According to DFT (PBEsol), tetragonal Al₅SiS₄ (I4/m, no. 87) has a frequency of the lowest Γ-point optical mode (negative values denote imaginary frequencies) of 109.5 cm^-1.

At the rVV10 level, GeH3BrClF (Pnma) shows a frequency of the lowest Γ-point optical mode (negative values denote imaginary frequencies) of 16.10 cm^-1.

According to DFT (PBEsol), trigonal CdGeTeO₆ (P312, no. 149) has a frequency of the lowest Γ-point optical mode (negative values denote imaginary frequencies) of 123.8 cm^-1, a one-third of the trace of the high-frequency dielectric tensor of 4.184, a n_avg (long-wavelength limit, mean over directions) of 2.046 and a double refraction (n_e − n_o) of -0.152.

According to PET-MAD-S 1.6 (machine-learned potential), Mg3Cu4Al (I4/mmm) has a frequency of the lowest Γ-point optical mode (negative values denote imaginary frequencies) of 67.26 cm^-1.

At the HSE06 hybrid DFT level, tetragonal HfRh₄Ag₂Si (P4/mmm, no. 123) shows a frequency of the lowest Γ-point optical mode (negative values denote imaginary frequencies) of 84.75 cm^-1.

According to DFT (PBEsol), potarite (PdHg) (P4/mmm, no. 123) has a frequency of the lowest Γ-point optical mode (negative values denote imaginary frequencies) of 125.7 cm^-1.

At the MACE-MPA-0 (machine-learned potential) level, TiTaO4 (Cmc21) shows a frequency of the lowest Γ-point optical mode (negative values denote imaginary frequencies) of 35.69 cm^-1.

At the PET-OMAD-S (machine-learned potential) level, orthorhombic Ba₂CaAu (Pmmn, no. 59) shows a frequency of the lowest Γ-point optical mode (negative values denote imaginary frequencies) of 15.74 cm^-1.

At the PET-OMat-S (machine-learned potential) level, LaNiRhSn2 (P4/nmm) shows a frequency of the lowest Γ-point optical mode (negative values denote imaginary frequencies) of 51.16 cm^-1.

According to PET-OMat-S (machine-learned potential), tetragonal Na₂SnMoN₄ (I4̄, no. 82) has a frequency of the lowest Γ-point optical mode (negative values denote imaginary frequencies) of 136.6 cm^-1.

According to rVV10, C4H11NO2 (P21/c) (at 3 GPa) has a frequency of the lowest Γ-point optical mode (negative values denote imaginary frequencies) of 71.10 cm^-1.

According to PET-MAD-S 1.6 (machine-learned potential), orthorhombic NbW₅Mo (Fmm2, no. 42) has a frequency of the lowest Γ-point optical mode (negative values denote imaginary frequencies) of 48.11 cm^-1.

According to HSE06 hybrid DFT, LaRuFeSi2 (I-4m2) has a frequency of the lowest Γ-point optical mode (negative values denote imaginary frequencies) of 131.1 cm^-1.

According to r2SCAN meta-GGA, orthorhombic ordered NiSn₀.₂₅Si₀.₇₅ (Cmm2, no. 35) has a frequency of the lowest Γ-point optical mode (negative values denote imaginary frequencies) of 46.91 cm^-1.

At the DFT (PBEsol) level, trigonal Pb₄S₂SeTe (P3m1, no. 156) shows a frequency of the lowest Γ-point optical mode (negative values denote imaginary frequencies) of 23.93 cm^-1.

According to DFT (PBEsol), tetragonal Ti₃Fe₂Ag (P4/mmm, no. 123) has a frequency of the lowest Γ-point optical mode (negative values denote imaginary frequencies) of 75.23 cm^-1.

At the HSE06 hybrid DFT level, hexagonal MoPd₃ (P6₃/mmc, no. 194) shows a frequency of the lowest Γ-point optical mode (negative values denote imaginary frequencies) of 93.19 cm^-1.

At the PET-MAD-S 1.6 (machine-learned potential) level, In5Ga3N4As4 (R3m) shows a frequency of the lowest Γ-point optical mode (negative values denote imaginary frequencies) of 25.24 cm^-1.

At the PET-OMAD-S (machine-learned potential) level, rhombohedral AsInS₂ (R3m, no. 160) (remark: doubtful: it relaxed to a cell whose proportions differ from the given one's by over 8%) shows a frequency of the lowest Γ-point optical mode (negative values denote imaginary frequencies) of 47.82 cm^-1.

At the HSE06 hybrid DFT level, V5RuGe2 (P-4m2) shows a frequency of the lowest Γ-point optical mode (negative values denote imaginary frequencies) of 148.7 cm^-1.

According to DFT (PBEsol), Zr2V3Mo2 (R-3m) has a frequency of the lowest Γ-point optical mode (negative values denote imaginary frequencies) of 91.16 cm^-1.

At the PET-OMat-S (machine-learned potential) level, cubic Nb₇Ni (Im3̄m, no. 229) shows a frequency of the lowest Γ-point optical mode (negative values denote imaginary frequencies) of 89.18 cm^-1.

According to PET-OMAD-S (machine-learned potential), orthorhombic PdCu₄ (Immm, no. 71) has a frequency of the lowest Γ-point optical mode (negative values denote imaginary frequencies) of 95.24 cm^-1.

At the MACE-MPA-0 (machine-learned potential) level, orthorhombic AlSn₂NbO₆ (Amm2, no. 38) (remark: doubtful: it relaxed to a cell whose proportions differ from the given one's by over 8%) shows a frequency of the lowest Γ-point optical mode (negative values denote imaginary frequencies) of 72.30 cm^-1.

At the DFT (PBEsol) level, Cs2TlAs (Amm2) shows a frequency of the lowest Γ-point optical mode (negative values denote imaginary frequencies) of 32.07 cm^-1.

According to PET-OMAD-S (machine-learned potential), cubic Hg₂CaGe (Fm3̄m, no. 225) has a frequency of the lowest Γ-point optical mode (negative values denote imaginary frequencies) of 69.93 cm^-1.

At the r2SCAN meta-GGA level, NbSbTe (P4/nmm) shows a frequency of the lowest Γ-point optical mode (negative values denote imaginary frequencies) of 22.85 cm^-1.

At the Stillinger-Weber (force field) level, monoclinic Hg₈S₆TeSe (Pm, no. 6) shows a frequency of the lowest Γ-point optical mode (negative values denote imaginary frequencies) of 33.08 cm^-1.

At the HSE06 hybrid DFT level, tetragonal YLuBi₂ (P4/mmm, no. 123) shows a frequency of the lowest Γ-point optical mode (negative values denote imaginary frequencies) of 44.09 cm^-1.

According to rVV10, triclinic C₁₆H₁₅ (P1̄, no. 2) has a frequency of the lowest Γ-point optical mode (negative values denote imaginary frequencies) of 49.98 cm^-1.

According to MACE-MPA-0 (machine-learned potential), monoclinic ordered PbS₀.₂₅Se₀.₇₅ (C2/m, no. 12) has a frequency of the lowest Γ-point optical mode (negative values denote imaginary frequencies) of 31.79 cm^-1.

According to PET-OMat-S (machine-learned potential), NbFe2Ni5 (I4/mmm) has a frequency of the lowest Γ-point optical mode (negative values denote imaginary frequencies) of 96.94 cm^-1.